tetragonal EuOBr (space group P4/nmm, #129) by r²SCAN+D3(BJ) => DOS within ~0.2 eV of E_F 0.453 states/eV per atom, spin polarization around the Fermi energy 99.93 %, maximum spin magnetic moment on a single atom 5.934 μ_B
Ni2VSi (space group Pmc21) by LAK => DOS within ~0.2 eV of E_F 0.681 states/eV per atom
HgTcF6 (space group C2/m) by r²SCAN+D3(BJ) (remark: doubtful: the average over energy may be far from the value at the Fermi level itself, and can even change the other way) => DOS within ~0.2 eV of E_F 1.426 states/eV per atom
Mn4CuAl5 (space group P4/mmm) by PBEsol+SOC => DOS within ~0.2 eV of E_F 0.495 states/eV per atom, maximum spin magnetic moment on a single atom 2.236 μ_B, maximum magnitude of the site-projected orbital moment 0.033 μ_B
cubic ZnNi3S4 (space group P-43m, #215) by PBEsol => DOS within ~0.2 eV of E_F 0.857 states/eV per atom, isotropic shear modulus μ (Hill approximation) 24.27 GPa, E_VRH 63.03 GPa, single-crystal elastic constant C11 89.89 GPa, single-crystal elastic constant C12 33.27 GPa, single-crystal elastic constant C44 21.90 GPa
Co4Ag3Al (space group Cm), spins ferromagnetic by optB88-vdW => DOS within ~0.2 eV of E_F 1.012 states/eV per atom, spin polarization around the Fermi energy -62.49 %, maximum spin magnetic moment on a single atom 1.605 μ_B
rhombohedral Ba2Au3 (space group R-3m, #166) by LDA => DOS within ~0.2 eV of E_F 0.500 states/eV per atom
orthorhombic PtPd7 (space group Cmmm, #65), -1.5% uniaxial strain parallel to [001] by PBEsol => DOS within ~0.2 eV of E_F 2.089 states/eV per atom, E_strained − E_unstrained 1.090 meV atom⁻¹, σ (uniaxial, tension positive) -1.362 GPa